{"formula": "TaSTe", "sg": "R3m, no. 160", "case": "free-standing 2D crystal, 3-layer", "xc": "r2SCAN", "remark": "doubtful", "vacuum work function [eV]": 4.9}
{"formula": "Ti2Co3Al3", "sg": "R3m", "case": "(11-20) surface, 6.9 Å film", "xc": "r2SCAN", "remark": "doubtful", "vacuum work function [eV]": 3.9}
{"formula": "HfSeTe", "sg": "P3m1, no. 156", "case": "free-standing 2D crystal, 1L", "xc": "LDA", "vacuum work function [eV]": 5.1}
{"formula": "Nb2AsP", "sg": "Cm", "case": "(010) surface, 6.8 Å film", "xc": "PBE", "vacuum work function [eV]": 4.6}
{"formula": "Ti₃CN₂", "sg": "C2/m, no. 12", "case": "(100) face, 13.5-Å-thick slab", "xc": "LDA", "vacuum work function [eV]": 3.9}
{"formula": "W₂Cr₅", "sg": "C2/m, no. 12", "case": "(110) face, 8.0-Å-thick slab", "xc": "PBEsol", "remark": "doubtful", "vacuum work function [eV]": 4.5}
{"formula": "ZrTiNb₂N₄", "sg": "C2/m, no. 12", "case": "(010) face, 7.8-Å-thick slab", "xc": "PBE", "vacuum work function [eV]": 3.4}
{"formula": "TiSi2-type TiGe₂", "case": "(001) face, 6.6-Å-thick slab", "xc": "revPBE", "vacuum work function [eV]": 3.9}
{"formula": "Ag₂CuSn", "sg": "Pmn2₁, no. 31", "case": "(100) face, 6.9-Å-thick slab", "xc": "PBEsol", "vacuum work function [eV]": 4.5}
{"formula": "Cu3Au-type Au₃Li", "case": "(111) face, 4.6-Å-thick slab", "xc": "PW91", "vacuum work function [eV]": 4.8}
{"formula": "HfZr2N3", "sg": "Pmmn", "case": "(010) surface, 4.6 Å film", "xc": "PBE", "vacuum work function [eV]": 2.7}
{"formula": "B20 NiSi", "case": "(001) face, 6.7-Å-thick slab", "xc": "PBE", "vacuum work function [eV]": 4.7, "experiment": "NiSi (Pnma): work function = 4.82 eV"}
{"formula": "Zr₃TiN₂", "sg": "Amm2, no. 38", "case": "(010) face, 15.4-Å-thick slab", "xc": "r2SCAN", "vacuum work function [eV]": 3.3}
{"formula": "ε-TaN", "sg": "P6̄2m, no. 189", "case": "(101̄0) face, 7.4-Å-thick slab", "xc": "PBE", "vacuum work function [eV]": 4.3, "experiment": "TaN (phase not stated): work function = 4.3 eV (film, approximate, gate metal)"}
{"formula": "1T-TiSSe", "case": "free-standing 2D crystal, 1L", "xc": "LDA", "vacuum work function [eV]": 5.7}
{"formula": "Ru₂Pt₂NiAl₅", "sg": "P4mm, no. 99", "case": "(110) face, 4.4-Å-thick slab", "xc": "PBE", "vacuum work function [eV]": 4.8}